Computed values

- CsK2LiCl4 in Cmmm: r2SCAN mean bond length at the Li site for 6-fold coordination 2.794 angstrom
- Li3TaO4 in C2/m: r2SCAN mean bond length at the Li site for 6-fold coordination 2.152 angstrom